Computed values

La2ZnSi3 (P-6m2); r²SCAN; Re εr at 633 nm wavelength -0.56; ε″(633 nm) 20
C18H26K2N2O4S4 (P-1, triclinic); r2SCAN+rVV10; elastic stiffness constant C24 -2.5 GPa; elastic stiffness constant C25 1.9 GPa; elastic stiffness constant C26 -2.4 GPa; elastic stiffness constant C34 0.3 GPa; elastic stiffness constant C35 0.9 GPa; elastic stiffness constant C36 0.7 GPa
Ca2Mg3Ag2 (C2/m, monoclinic); r²SCAN; mean net atomic charge of Ca from Bader analysis 1.32 e; mean net atomic charge of Mg from Bader analysis 0.91 e; mean net atomic charge of Ag from Bader analysis -2.69 e
TiRhCu (I4mm); r²SCAN; elastic stiffness constant C11 218 GPa; elastic stiffness constant C12 198 GPa; elastic stiffness constant C13 141 GPa; elastic stiffness constant C33 283 GPa; elastic stiffness constant C44 83.9 GPa; elastic stiffness constant C66 127 GPa
NH4VBP2O8(OH) (P21/c, monoclinic); r2SCAN+U; net magnetic moment μ 0.00 μB/atom
Ra2LaAmO6 (I4/m, tetragonal); r²SCAN; distance to the convex hull 0.0 meV atom⁻¹; atomisation energy per atom 5.69 eV/atom; ρ 8.63 g/cm3; heat of formation with spin-orbit effects included -3.130 eV/atom
LiErW2O8 (P2/c, monoclinic); r²SCAN; electron effective mass 5.10 m0
MgIn2P2 (P63/mmc); r²SCAN (remark: metallic, and in good metals electrons carry most of the heat); bulk-to-shear modulus ratio 1.80; longitudinal wave speed cL 4.89 km s⁻¹; vt 2.77 km s⁻¹; average sound speed v_avg 3.08 km s⁻¹; Debye temperature 323 K; minimum lattice thermal conductivity 0.72 W/m-K
TaV2Ir (P42/mmc, tetragonal); r²SCAN; mean Bader atomic volume of tantalum 14.1 Å³; mean Bader atomic volume of vanadium 11.0 Å³; mean Bader atomic volume of iridium 23.1 Å³
Tl2UPu2S6 (C2/m, monoclinic); r2SCAN+rVV10; first-neighbor distance r(U–S) 2.71 Å; first-neighbor distance r(Pu–S) 2.79 Å; first-neighbor distance r(Tl–S) 3.22 Å
TlSe-type KInS2 (I4/mcm, tetragonal); r²SCAN; elastic stiffness constant C11 49.2 GPa; elastic stiffness constant C12 11.4 GPa; elastic stiffness constant C13 8.9 GPa; elastic stiffness constant C33 102 GPa; elastic stiffness constant C44 11.7 GPa; elastic stiffness constant C66 11.9 GPa
Bi3MoO7 (C2, monoclinic); r2SCAN+U shifted to the HSE06 gap; long-wavelength index of refraction 2.56; optical dielectric constant 6.54; refractive index at a wavelength of 589 nm 2.94; zero-frequency electronic birefringence Δn(0) 0.087; 589 nm birefringence 0.389; photon energy hν at the 1 per micron onset of direct absorption 2.14 eV
CrGeIrO6 (P42nm, tetragonal), 193Ir Mössbauer spectrum; r²SCAN; Ir IS vs. Ir metal -0.39 mm/s
Hf5FeCo4 (P4/mmm, tetragonal); r²SCAN; mean net atomic charge of Hf from Bader analysis 1.36 e; mean net atomic charge of Fe from Bader analysis -1.34 e; mean net atomic charge of Co from Bader analysis -1.36 e
Rb3P11 (Pbcn, orthorhombic); r2SCAN + SOC; r2SCAN band gap with spin-orbit coupling 2.04 eV
Co2NiPt (I-4m2, tetragonal); r²SCAN; ρλ figure of merit along the worst transport axis 8.15 ×10⁻¹⁶ Ω m²; spin polarisation of the current 35 %
indium sulphide (In2S3) (I41md, tetragonal); r2SCAN+rVV10; elastic stiffness constant C11 50.2 GPa; elastic stiffness constant C12 8.5 GPa; elastic stiffness constant C13 9.7 GPa; elastic stiffness constant C33 38.2 GPa; elastic stiffness constant C44 13.3 GPa; elastic stiffness constant C66 4.2 GPa
BaGe3Se4 (Pm, monoclinic); r2SCAN+rVV10; elastic stiffness constant C11 44.6 GPa; elastic stiffness constant C12 26.9 GPa; elastic stiffness constant C13 20.9 GPa; elastic stiffness constant C22 68.1 GPa; elastic stiffness constant C23 17.6 GPa; elastic stiffness constant C33 60.2 GPa
parageorgbokiite (Cu5O2(SeO3)2Cl2); r²SCAN; calculated minimum direct energy gap 0.88 eV
Tl2ScInBr6 (R-3); r2SCAN+rVV10; distance to the convex hull 41 meV atom⁻¹; atomisation energy per atom 3.33 eV/atom; ρ 5.17 g/cm3; heat of formation with spin-orbit effects included -1.245 eV/atom
NaCaRhCl6 (P-31c, trigonal); r2SCAN+rVV10; electron effective mass 8.20 m0
KMnPuCl6 (P-31c, trigonal); r2SCAN+U+rVV10 shifted to the HSE06 gap; long-wavelength index of refraction 1.65; optical dielectric constant 2.71; refractive index at a wavelength of 589 nm 1.67; zero-frequency electronic birefringence Δn(0) 0.036; 589 nm birefringence 0.040; V-number 51
Sc3Pt2Ga3 (P-62m); r²SCAN; DOS at the Fermi level 0.52 per eV per atom
Y2PdSi3 (Imm2, orthorhombic); r²SCAN; CIELAB lightness L* 73; CIELAB a* (+ red, − green) 0.00; yellowness (b*) -2; C* (CIELAB color) 2